We ran rev-vdW-DF2 on the Al-terminated Al<sub>3</sub>Ta(110) slab with one Ge atom substituted for Al in its uppermost atomic plane (remark: this method missed its lab check on pure metals) and found that its substitutional energy of Ge at the Al site (μ_Ge and μ_Al from the pure solids) is -0.06 eV and its segregation energy E<sub>seg</sub> with respect to the same type of site at a depth of 5.3 Å (negative if this site is favoured) is -0.58 eV.
We ran r2SCAN+rVV10 on rescaled rev-vdW-DF2 geometries on a single oxygen solute atom on a substitutional site 5.4 Å below the (100) surface of copper (O displaced from the lattice site after relaxation) (remark: the same calculation in rev-vdW-DF2 missed its lab check on pure metals) and found that its O_Cu defect formation energy with chemical potentials from gas-phase H<sub>2</sub>O minus H<sub>2</sub> for O and the elemental solid for Cu is 2.67 eV.
When one Pt atom filling a single Al vacancy 2.2 Å beneath the Al/Ir-terminated (110) facet of IrAl is calculated with r2SCAN+rVV10 on rescaled rev-vdW-DF2 geometries (remark: the same calculation in rev-vdW-DF2 missed its lab check on pure metals), the substitutional energy of Pt at the Al site (μ_Pt and μ_Al from the pure solids) is 3.47 eV and the segregation energy E<sub>seg</sub> with respect to the same type of site at a depth of 4.4 Å (negative if this site is favoured) is -0.39 eV.
We ran BEEF-vdW on rescaled rev-vdW-DF2 geometries on substitutional O at the Si site 4.4 Å below the Co/Si-terminated CoSi(100) surface (O displaced from the lattice site after relaxation) (remark: the same calculation in rev-vdW-DF2 missed its lab check on pure metals; the clean slab may be magnetic) and found that its O_Si defect formation energy with chemical potentials from gas-phase H<sub>2</sub>O minus H<sub>2</sub> for O and the elemental solid for Si is 4.13 eV.
We ran BEEF-vdW on rescaled rev-vdW-DF2 geometries on one N atom filling a single W vacancy 5.1 Å beneath the Si-terminated (112) facet of tetragonal-phase WSi<sub>2</sub> (N displaced from the lattice site after relaxation) (remark: the same calculation in rev-vdW-DF2 missed its lab check on pure metals) and found that its E<sub>form</sub>(N_W) with respect to NH<sub>3</sub>(g) − 3/2 H<sub>2</sub>(g) and solid W is 4.73 eV.
When S in place of one Al atom 4.3 Å below the Al/Rh-terminated RhAl(110) surface is calculated with BEEF-vdW on rescaled rev-vdW-DF2 geometries (remark: the same calculation in rev-vdW-DF2 missed its lab check on pure metals), the S_Al defect formation energy with chemical potentials from gas-phase H<sub>2</sub>S minus H<sub>2</sub> for S and the elemental solid for Al is 3.93 eV.
When substitutional Pt at the Ni site 4.2 Å below the Al/Ni-terminated NiAl(110) surface is calculated with BEEF-vdW on rescaled rev-vdW-DF2 geometries (remark: the same calculation in rev-vdW-DF2 missed its lab check on pure metals), the E<sub>sub</sub> (Pt from Pt(s), Ni to FM Ni(s)) is -0.40 eV.
When substitutional Mo at the Co site 4.1 Å below the Al/Co-terminated CoAl(110) surface is calculated with rev-vdW-DF2 (remark: this method missed its lab check on pure metals), the E<sub>sub</sub> (Mo from Mo(s), Co to FM Co(s)) is 2.40 eV.
We ran rev-vdW-DF2 on a single bromine solute atom on a substitutional site 0.7 Å below the (10-10) surface of ruthenium (Br displaced from the lattice site after relaxation) (remark: this method missed its lab check on pure metals) and found that its ΔE for host + HBr(g) → host with Br replacing one Ru + ½ H<sub>2</sub>(g) + Ru(s) is -0.77 eV and its segregation energy E<sub>seg</sub> with respect to the same type of site at a depth of 4.6 Å (negative if this site is favoured) is -5.02 eV.
We ran RPBE on rescaled rev-vdW-DF2 geometries on a single tantalum solute atom on a substitutional site 1.4 Å below the (100) surface of molybdenum (remark: the same calculation in rev-vdW-DF2 missed its lab check on pure metals) and found that its substitutional energy of Ta at the Mo site (μ_Ta and μ_Mo from the pure solids) is -0.29 eV and its segregation energy E<sub>seg</sub> with respect to the same type of site at a depth of 4.6 Å (negative if this site is favoured) is 0.03 eV.
We ran RPBE on rescaled rev-vdW-DF2 geometries on B in place of one N atom 4.3 Å below the TiN(100) surface (remark: the same calculation in rev-vdW-DF2 missed its lab check on pure metals) and found that its substitution energy (B taken from gaseous BH3 minus 3/2 H2, N returned to gaseous NH3 minus 3/2 H2) is 0.30 eV.
When the Si-terminated Mo<sub>3</sub>Si(110) slab with Hf substituted at one Si site 3.2 Å below the surface is calculated with r2SCAN+rVV10 on rescaled rev-vdW-DF2 geometries (remark: the same calculation in rev-vdW-DF2 missed its lab check on pure metals), the substitutional energy of Hf at the Si site (μ_Hf and μ_Si from the pure solids) is 1.94 eV.
When a stepped Rh(211) slab with one Br-for-Rh substitution in its topmost atomic plane (Br displaced from the lattice site after relaxation) is calculated with r2SCAN+rVV10 on rescaled rev-vdW-DF2 geometries (remark: the same calculation in rev-vdW-DF2 missed its lab check on pure metals; the slab may have a lower magnetic state), the ΔE for host + HBr(g) → host with Br replacing one Rh + ½ H<sub>2</sub>(g) + Rh(s) is -1.72 eV and the segregation energy E<sub>seg</sub> with respect to the same type of site at a depth of 4.5 Å (negative if this site is favoured) is -5.22 eV.
We ran BEEF-vdW on rescaled rev-vdW-DF2 geometries on substitutional I at a top-layer Al site of the Al-terminated γ-TiAl(110) surface (hkl relative to the axes of the 4-atom unit cell) (remark: the same calculation in rev-vdW-DF2 missed its lab check on pure metals) and found that its ΔE for host + HI(g) → host with I replacing one Al + ½ H<sub>2</sub>(g) + Al(s) is -0.63 eV and its segregation energy E<sub>seg</sub> with respect to the same type of site at a depth of 5.5 Å (negative if this site is favoured) is -3.27 eV.
We ran RPBE on rescaled rev-vdW-DF2 geometries on C in place of one Ni atom 4.0 Å below the Ni/Si-terminated NiSi(111) surface (axes b < a < c, C relaxes off the site) (remark: the same calculation in rev-vdW-DF2 missed its lab check on pure metals) and found that its C-for-Ni replacement energy (reservoirs: gaseous CH<sub>4</sub> minus 2 H<sub>2</sub>, ferromagnetic bulk Ni) is 4.37 eV.
We ran RPBE on rescaled rev-vdW-DF2 geometries on N in place of one Si atom 2.7 Å below the Si-terminated IrSi(011) surface (axes b < a < c, N relaxes off the site) (remark: the same calculation in rev-vdW-DF2 missed its lab check on pure metals) and found that its E<sub>form</sub>(N_Si) with respect to NH<sub>3</sub>(g) − 3/2 H<sub>2</sub>(g) and solid Si is 4.83 eV and its segregation energy E<sub>seg</sub> with respect to the same type of site at a depth of 4.5 Å (negative if this site is favoured) is -0.66 eV.
When substitutional S at the Ti site 4.7 Å below the Si-terminated C54-TiSi<sub>2</sub>(111) surface (axis convention a < b < c, S relaxes away from the substitutional site) is calculated with BEEF-vdW on rescaled rev-vdW-DF2 geometries (remark: the same calculation in rev-vdW-DF2 missed its lab check on pure metals; the clean surface is partly reconstructed), the S_Ti defect formation energy with chemical potentials from gas-phase H<sub>2</sub>S minus H<sub>2</sub> for S and the elemental solid for Ti is 4.05 eV.
We ran r2SCAN+rVV10 on rescaled rev-vdW-DF2 geometries on the Si-terminated TaSi<sub>2</sub>(10-12) slab with C substituted at one Si site 4.2 Å below the surface (remark: the same calculation in rev-vdW-DF2 missed its lab check on pure metals) and found that its energy cost of replacing one silicon atom by carbon, relative to gaseous CH<sub>4</sub> less 2 H<sub>2</sub> and to solid silicon is 4.51 eV.
We ran BEEF-vdW on rescaled rev-vdW-DF2 geometries on I in place of one Mo atom 0.1 Å below the Mo/Si-terminated tetragonal MoSi2(110) surface (I relaxes off the site) (remark: the same calculation in rev-vdW-DF2 missed its lab check on pure metals; metastable, as the impurity lies lower away from the site) and found that its ΔE for host + HI(g) → host with I replacing one Mo + ½ H<sub>2</sub>(g) + Mo(s) is 0.52 eV and its segregation energy E<sub>seg</sub> with respect to the same type of site at a depth of 4.6 Å (negative if this site is favoured) is -7.76 eV.
When substitutional F at the Ru site 4.2 Å below the Al/Ru-terminated RuAl(110) surface (F displaced from the lattice site after relaxation) is calculated with r2SCAN+rVV10 on rescaled rev-vdW-DF2 geometries (remark: the same calculation in rev-vdW-DF2 missed its lab check on pure metals; the slab may have a lower magnetic state), the ΔE for host + HF(g) → host with F replacing one Ru + ½ H<sub>2</sub>(g) + Ru(s) is 2.57 eV.
When substitutional Mo at a lattice site 2.2 Å below the stepped Ir(211) surface is calculated with rev-vdW-DF2 (remark: this method missed its lab check on pure metals), the substitutional energy of Mo at the Ir site (μ_Mo and μ_Ir from the pure solids) is -1.40 eV and the segregation energy E<sub>seg</sub> with respect to the same type of site at a depth of 4.6 Å (negative if this site is favoured) is -0.29 eV.
We ran RPBE on rescaled rev-vdW-DF2 geometries on a single molybdenum solute atom on a substitutional site 2.2 Å below the (110) surface of niobium (remark: the same calculation in rev-vdW-DF2 missed its lab check on pure metals) and found that its substitutional energy of Mo at the Nb site (μ_Mo and μ_Nb from the pure solids) is -0.19 eV and its segregation energy E<sub>seg</sub> with respect to the same type of site at a depth of 4.6 Å (negative if this site is favoured) is 0.07 eV.
We ran rev-vdW-DF2 on copper replacing one host atom in the outermost plane of the aluminum (111) surface (remark: this method missed its lab check on pure metals) and found that its substitutional energy of Cu at the Al site (μ_Cu and μ_Al from the pure solids) is -0.02 eV and its segregation energy E<sub>seg</sub> with respect to the same type of site at a depth of 4.7 Å (negative if this site is favoured) is 0.05 eV.
We ran DFT-r2SCAN on Li at an Ta site in a-TaN (unweighted average over sites) (remark: not checked against measurements; a learned potential made the glass) and found that its ΔE<sub>sub</sub>, reference: bulk Li, bulk Ta is 0.12 eV.
When the Si-terminated NiSi<sub>2</sub>(111) slab with Ga substituted at one Si site 1.4 Å below the surface is calculated with r2SCAN+rVV10 on rescaled rev-vdW-DF2 geometries (remark: the same calculation in rev-vdW-DF2 missed its lab check on pure metals), the E<sub>form</sub>(Ga_Si) with respect to GaH<sub>3</sub>(g) − 3/2 H<sub>2</sub>(g) and solid Si is -1.53 eV and the segregation energy E<sub>seg</sub> with respect to the same type of site at a depth of 4.6 Å (negative if this site is favoured) is 0.32 eV.
When ferromagnetic Co(0001) with one Co atom at a depth of 4.0 Å replaced by Ga is calculated with rev-vdW-DF2 (remark: this method missed its lab check on pure metals), the substitutional formation energy E<sub>f</sub> (μ_Ga from gaseous GaH<sub>3</sub> minus 3/2 H<sub>2</sub>, μ_Co from ferromagnetic solid Co) is -1.85 eV.
When Hf in place of one Si atom 4.1 Å below the Si-terminated NbSi2(10-12) surface is calculated with r2SCAN+rVV10 on rescaled rev-vdW-DF2 geometries (remark: the same calculation in rev-vdW-DF2 missed its lab check on pure metals), the substitutional energy of Hf at the Si site (μ_Hf and μ_Si from the pure solids) is 1.48 eV.
We ran r2SCAN+rVV10 on rescaled rev-vdW-DF2 geometries on silicon replacing one host atom in the outermost plane of the palladium (100) surface (remark: the same calculation in rev-vdW-DF2 missed its lab check on pure metals) and found that its substitutional energy of Si at the Pd site (μ_Si and μ_Pd from the pure solids) is -2.37 eV and its segregation energy E<sub>seg</sub> with respect to the same type of site at a depth of 3.9 Å (negative if this site is favoured) is -0.32 eV.
When Ti on Ta's site in amorphous Ta50Si20N30 (mean over sites) is calculated with DFT-r2SCAN (remark: not checked against measurements; a learned potential made the glass), the ΔE<sub>sub</sub>, reference: bulk Ti, bulk Ta is -0.78 eV.
We ran rev-vdW-DF2 on Cl in place of one W atom 4.4 Å below the W(110) surface (remark: this method missed its lab check on pure metals) and found that its ΔE for host + HCl(g) → host with Cl replacing one W + ½ H<sub>2</sub>(g) + W(s) is 4.71 eV.
We ran r2SCAN+rVV10 on rescaled rev-vdW-DF2 geometries on Ge_Si in RhSi(011) (MnP type, Si termination, depth 4.2 Å) (b < a < c setting) (remark: the same calculation in rev-vdW-DF2 missed its lab check on pure metals) and found that its substitutional energy of Ge at the Si site (μ_Ge and μ_Si from the pure solids) is 0.64 eV.
We ran DFT-r2SCAN on Cu on W's site in amorphous W2C (mean over sites) (remark: not checked against measurements; a learned potential made the glass) and found that its ΔE<sub>sub</sub>, reference: bulk Cu, bulk W is 0.58 eV.